First-principles data

Within HSE06 hybrid DFT, a vacancy of O next to a vacancy of Si in Si2N2O [Cmc21] (charge 0, spin 1, about C1 symmetry, nucleus: O with 2 Si at 1.61 to 1.64 Å, 5.21 Å from the atom with the most spin) (remark: the ground state is unsure) is found to have a p-orbital spin population in the atom's PAW sphere of 0.009 electrons. Within r²SCAN+rVV10, the reaction MoCp2H2 → C10H11Mo* + H* (by C-H scission; MoCp2H2 = bis(cyclopentadienyl)dihydridomolybdenum) on bare platinum(111) (supercell area of 1.07 nm²) (remark: this method missed its lab check on barriers; its electronic state is in doubt; the adsorbed molecule has a nearly broken bond) is found to have an activation energy from the adsorbed state of 0.82 eV. supported Pt_3 cluster on bare β-phase Mo2N(001) was studied in DFT (PBEsol) (remark: the same calculation in r2SCAN+rVV10 missed its lab check; reactions weren't searched for, so a lower one may exist), where its energy of the surface-bond-breaking configuration relative to the lowest-energy intact configuration equals -0.61 eV. Vacancy-mediated Si diffusion on the In sublattice in indium monophosphide (InP) (path: the lowest for long-range travel, charge -2) was studied in HSE06 hybrid DFT, where its Em equals 3.09 eV. an isolated pair of neutral As and Re atoms (lowest electronic state found, head-on collision, by centre-of-mass energy) was studied in scalar-relativistic Hartree-Fock (remark: not checked against measurements; lacks spin-orbit coupling, which matters here), where its minimum interatomic separation R_min in a collision at 1 eV equals 2.089 angstrom, its minimum interatomic separation R_min in a collision at 3 eV equals 1.917 angstrom, its minimum interatomic separation R_min in a collision at 10 eV equals 1.679 angstrom, its minimum interatomic separation R_min in a collision at 30 eV equals 1.439 angstrom, its minimum interatomic separation R_min in a collision at 100 eV equals 1.155 angstrom and its minimum interatomic separation R_min in a collision at 300 eV equals 0.906 angstrom. The reaction [C4H9S]* + Mo(cht)(CO)3 → [C4H9S]Mo(cht)(CO)2* + CO (Mo(cht)(CO)3 = tricarbonyl(cycloheptatriene)molybdenum) at a full inhibitor layer of butanethiol (bound by BuSH → C4H9S* + ½ H2; 5.9 per nm²) on bare Mo(110) (1.54 nm² cell) was studied in rev-vdW-DF2//r²SCAN+rVV10 (remark: not checked against measurements; a higher saddle may lie on the way; a spectator ligand has slipped on or left its metal; from a constrained structure, not a true saddle; the products lie above the transition state), where its transition-state level, with the zero of energy at the separated reactants equals 2.23 eV. Within HSE06 hybrid DFT, a Si–vacancy defect pair (Si_Al–V_Al) in α-aluminum(III) oxide [R-3c, no. 167] (charge +1, spin 3/2, about C3 symmetry, nucleus: Al with 6 O at 1.80 to 2.07 Å, 1.94 Å from the atom with the most spin, mean of 3 alike) (remark: the ground state is unsure; the isotropic part lacks core polarization) is found to have a smallest-magnitude principal component of A(²⁷Al) of -4.52 MHz, an intermediate-magnitude principal component of A(²⁷Al) of -5.83 MHz and an aluminum-27 A-tensor principal value with the largest magnitude of -6.05 MHz. AlH2F* → AlH2* + F* on Al/Rh-terminated RhAl(110) was studied in harmonic transition-state theory on optB88-vdW//rev-vdW-DF2 (remark: the same calculation in rev-vdW-DF2 missed its lab check on barriers; the saddle has no imaginary mode on a rigid slab), where its 200 °C forward rate constant, log10(k/s⁻¹) equals -1.7, its 300 °C forward rate constant, log10(k/s⁻¹) equals 0.6, its 400 °C forward rate constant, log10(k/s⁻¹) equals 2.3, its log10 of the reverse reaction rate per site in s⁻¹ at unit coverages and 300 °C equals 10.0 and its common logarithm of the reaction probability per molecule striking the surface from the gas at 300 °C equals 0.0. The reaction SiH4(g) → SiH3* + H* (dissociative adsorption) at the two atoms of one dimer (bare Si and bare Si) on clean Si0.25Ge0.75(001)-(2×1) surface of a layer commensurate with the silicon lattice (−3.0% in-plane strain) (surface supercell of 2.36 nm²) was studied in HSE06-D3(BJ)//r²SCAN+rVV10 (remark: not checked against measurements; one random arrangement of the alloy), where its precursor-state adsorption energy before reaction (negative = bound) equals -0.46 eV and its ΔE_rxn from the separated reactants to the product equals -2.24 eV. the gas-phase dissociative ionization e⁻ + CHFClBr → CHClBr⁺ + F + 2 e⁻ was studied in B2GP-PLYP-D3(BJ)//ωB97X-D3(BJ) (remark: this method's mean absolute error is over its lab check's limit), where its Eth (thermochemical, 0 K) equals 12.64 eV. Within r²SCAN + a Boltzmann size-effect model, gamma titanium monoaluminide (single-crystalline, (001) top surface, I ∥ [100], specularity parameter p = 0 at all surfaces) (remark: not checked against measurements; its bulk resistivity comes from a calculation that missed its lab check) is found to have a ρ_film (5 nm, 295 K) of 19.5 μΩ-cm, a ρ_film (10 nm, 295 K) of 16.7 μΩ-cm and a ρ_film (20 nm, 295 K) of 15.4 μΩ-cm. Within PBE0-D3(BJ), the gas-phase reaction Ru(mmp)2 → Ru(mmp) + mmp (mmp: 1-methoxy-2-methyl-2-propoxo) is found to have a d_min(Ru-O) to the leaving ligand in the reactant of 1.969 angstrom, a longest Ru-O bond length to the leaving ligand in the reactant of 2.081 angstrom, a Σ(Wiberg-Mayer bond orders) to the leaving ligand of 0.94, a QTAIM charge of the leaving ligand in the reactant of -0.56 e and a De (frozen fragment geometries) of 484 kJ mol⁻¹.